With RPBE, we obtain for Mo diffusion along the coincidence interface of Ru(0001) with β-Si3N4(0001) (matched at 25:3 surface cells, rotated by 30°, Si3N4 strained by 2.6% and 2.6%) (remark: the same calculation in r2SCAN missed its lab check; an idealized interface) an activation enthalpy of diffusion in the [2-1-10] direction, including any defect formation enthalpy of 3.49 eV, an activation enthalpy of diffusion in the [01-10] direction, including any defect formation enthalpy of 3.49 eV, an activation energy in the easiest direction minus the bulk value of -1.41 eV and a minimum Qgb plus segregation energy, relative to lattice diffusion of -1.88 eV.

With DFT (PBEsol), we obtain for intergranular diffusion of C along the Σ9 (221)[1-10] symmetric tilt boundary in fcc Au (remark: the same calculation in r2SCAN missed its lab check) an activation enthalpy of diffusion in the [1-10] direction, including any defect formation enthalpy of 0.41 eV, an activation enthalpy of diffusion in the [11-4] direction, including any defect formation enthalpy of 0.77 eV, an activation energy in the easiest direction minus the bulk value of -0.11 eV and a minimum Qgb plus segregation energy, relative to lattice diffusion of -0.84 eV.

Calculations on Mg diffusion in bulk bcc Mo with RPBE (remark: the same calculation in r2SCAN missed its lab check) yield a Q (formation + migration) of 3.86 eV.

Calculations on O diffusion along the coincidence interface of Ru(0001) with TiN(001) (matched at 16:11 surface cells, rotated by 4.3°, TiN strained by 3.1% and -0.2%) with r2SCAN meta-GGA (remark: this method missed its lab check; an idealized interface) yield an activation enthalpy of diffusion in the [2-1-10] direction, including any defect formation enthalpy of 1.84 eV, an activation enthalpy of diffusion in the [01-10] direction, including any defect formation enthalpy of 1.84 eV, an activation energy in the easiest direction minus the bulk value of 0.71 eV and a minimum Qgb plus segregation energy, relative to lattice diffusion of -1.62 eV.